DFT results

An O atom (bonded to 2 In and 2 Ga; 3.27 Å from the defect) at an O vacancy holding two H (charge 0; as two H on metals; the missing O was bonded to 2 Ga and 1 Zn; nearest metals Zn at 1.8 Å, Ga at 2.0 Å, Ga at 2.2 Å, In at 3.6 Å and Zn at 3.7 Å) in amorphous phase of InGaZnO4 (270 K/ps quench) was studied in LAK on r²SCAN geometries (remark: such values missed their lab check; a learned potential made the glass; includes a lasting rearrangement of the glass), where its quadrupole coupling C_Q of ¹⁷O equals 1.30 MHz.